Simulation summary

Q: What does DFT-LDA give for anatase-phase TiO2 in which 2 Ga and 1 Mo replace Ti atoms in a cell of 8 formula units (minimum-energy configuration among those tried, stress σ = 0, SG Cm, ideal anatase axes a ≤ b) (remark: the same calculation in PBEsol on the r2SCAN+rVV10 structure missed its lab check)?
A: The optical permittivity along a is 6.23, the optical permittivity along b is 6.16 and the optical permittivity along c is 5.92.

Task: estimate the GGA-PBEsol result for perovskite SrHfO3 with 1 Ga for Hf and 1 F for O in 8 formula units (lowest arrangement found, stress-free, space group P1, pseudocubic axes a ≤ b ≤ c) (remark: the same calculation in PBEsol on the r2SCAN+rVV10 structure missed its lab check).
Answer: optical permittivity along a 4.36, optical permittivity along b 4.37 and optical permittivity along c 4.28

Q: What does DFT-LDA give for rutile TiO2 with 2 Al for Ti and 1 O vacancy in 8 formula units (lowest arrangement found, (101) film clamped to the lattice of RuO2, space group P1, the ideal rutile cell's axes) (remark: the same calculation in PBEsol on the r2SCAN+rVV10 structure missed its lab check)?
A: The optical permittivity along a is 5.73, the optical permittivity along b is 5.62 and the optical permittivity along c is 6.57.

Task: estimate the DFT-LDA result for a (001)-stacked superlattice of SrO and BaO, both in the sodium chloride structure (2/1 cation monolayers per period, no external stress, I4/mmm phase, a ≤ b in pseudocubic notation) (remark: the same calculation in PBEsol on the r2SCAN+rVV10 structure missed its lab check).
Answer: optical permittivity along a 4.03, optical permittivity along b 4.03 and optical permittivity along c 4.02

Task: estimate the PBEsol on r²SCAN+rVV10 geometries result for (Al, F) co-doped anatase TiO2 (1 Al_Ti + 1 F_O in 16 f.u.) (zero-stress geometry in Pm, lowest-energy atomic arrangement found, directions of the perfect anatase cell, taking a ≤ b) (remark: this method missed its lab check).
Answer: optical permittivity along a 6.43, optical permittivity along b 6.54 and optical permittivity along c 5.92

Q: What does DFT-LDA give for anatase-structured TiO2 ((001) film coherently strained by -0.5% in plane, I41/amd, crystal frame of undistorted anatase with a ≤ b) (remark: the same calculation in PBEsol on the r2SCAN+rVV10 structure missed its lab check)?
A: The optical permittivity along a is 6.89, the optical permittivity along b is 6.89 and the optical permittivity along c is 6.25.

Task: estimate the DFT-LDA result for (Al, F) co-doped rutile TiO2 with 1 Al replacing Ti and 1 F replacing O in 8 formula units (lowest-energy configuration found, relaxed to zero stress, space group Cm, parent rutile axes with a ≤ b) (remark: the same calculation in PBEsol on the r2SCAN+rVV10 structure missed its lab check).
Answer: optical permittivity along a 6.39, optical permittivity along b 6.39 and optical permittivity along c 7.45

Task: estimate the GGA-PBEsol result for Ruddlesden-Popper Sr3Ti2O7 with 1 Al for Ti and 1 Nb for Ti in 2 formula units (lowest arrangement found, stress-free, space group Amm2, the ideal Ruddlesden-Popper cell's axes a ≤ b) (remark: the same calculation in PBEsol on the r2SCAN+rVV10 structure missed its lab check).
Answer: optical permittivity along a 5.00, optical permittivity along b 5.00 and optical permittivity along c 4.77

Q: What does DFT-LDA give for rutile TiO2 with 2 Al for Ti and 1 O vacancy in 16 formula units (lowest arrangement found, (110) film strained 50% of the way to the lattice of RuO2, space group Cm, the ideal rutile cell's axes a ≤ b) (remark: the same calculation in PBEsol on the r2SCAN+rVV10 structure missed its lab check; the rutile cell can't hold a distortion that may lower it; for one orientation of the dopants)?
A: The optical permittivity along a is 6.37, the optical permittivity along b is 6.37 and the optical permittivity along c is 7.54.

Q: What does DFT-LDA give for perovskite CaTiO3 with 1 Ga for Ti and 1 F for O in 8 formula units (lowest arrangement found, stress-free, space group P1, pseudocubic axes a ≤ b ≤ c) (remark: the same calculation in PBEsol on the r2SCAN+rVV10 structure missed its lab check)?
A: The optical permittivity along a is 5.84, the optical permittivity along b is 5.89 and the optical permittivity along c is 5.74.

Q: What does PBEsol on r²SCAN+rVV10 geometries give for a (110)-oriented SrTiO3/BaZrO3 perovskite superlattice (period of 2 + 2 cation layers, stress-free P2 structure, a ≤ b in pseudocubic notation) (remark: this method missed its lab check; its symmetry isn't settled)?
A: The optical permittivity along a is 5.37, the optical permittivity along b is 5.38 and the optical permittivity along c is 4.99.

Q: What does PBEsol on r²SCAN+rVV10 geometries give for rutile TiO2 with 2 Er_Ti and 1 V_O per 12-f.u. cell (most stable configuration found, fully relaxed, Pm symmetry, ideal rutile axes, a ≤ b) (remark: this method missed its lab check; the rutile cell can't hold a distortion that may lower it; its symmetry isn't settled)?
A: The optical permittivity along a is 5.86, the optical permittivity along b is 5.86 and the optical permittivity along c is 6.50.

Q: What does GGA-PBEsol give for perovskite CaTiO3 with 4 Hf for Ti in 8 formula units (one quasi-random cell, stress-free, space group P1, pseudocubic axes a ≤ b ≤ c) (remark: the same calculation in PBEsol on the r2SCAN+rVV10 structure missed its lab check)?
A: The optical permittivity along a is 5.03, the optical permittivity along b is 5.08 and the optical permittivity along c is 5.08.

Task: estimate the r²SCAN+rVV10 result for perovskite-type SrSnO3 (Pnma structure fully optimized at 0 GPa, pseudocubic axes chosen so that a ≤ b ≤ c) (remark: not checked against measurements; from finite fields, so perhaps 2-3% low).
Answer: optical permittivity along a 3.98, optical permittivity along b 3.95 and optical permittivity along c 3.95

Q: What does PBEsol on r²SCAN+rVV10 geometries give for Te-substituted rutile TiO2 (4 Te_Ti per 8-f.u. cell) (single SQS, zero stress, space group P1, ideal rutile axes with a ≤ b) (remark: this method missed its lab check; functionals give different forms of the rutile cell)?
A: The optical permittivity along a is 6.16, the optical permittivity along b is 6.23 and the optical permittivity along c is 7.10.

Task: estimate the GGA-PBEsol result for Mg-doped anatase TiO2 with 1 Mg on the Ti sublattice and 2 H at interstitial sites per 8 f.u. (relaxed to zero stress, lowest-energy configuration sampled, SG P1, axes as in ideal anatase, a ≤ b) (remark: the same calculation in PBEsol on the r2SCAN+rVV10 structure missed its lab check).
Answer: optical permittivity along a 6.28, optical permittivity along b 6.27 and optical permittivity along c 5.43